When N_O near the a-SiO2/a-InGaZnO4 interface (distance from interface 2 into the amorphous InGaZnO4: 1.1 Å) is calculated with HISS (remark: one site in one model; a metastable level in HSE06; the same calculation in HSE06 missed its lab check), the ε(0/-1) − E_VBM, a-InGaZnO4 is 1.88 eV.
We ran HSE06 hybrid DFT on N_O + F near the interface of amorphous Al2O3 on amorphous InGaZnO4 (distance from interface 1 into the amorphous InGaZnO4: 6.5 Å) (remark: one site in one model; a metastable level; the glass itself may hold the carrier; includes a wider rearrangement of the stack; an unsure charge correction; its depth differs with its charge; this method missed its lab check) and found that its ε(+6/+5) − E_VBM, a-InGaZnO4 is 2.28 eV and its ε(+5/+4) − E_VBM, a-InGaZnO4 is 0.89 eV.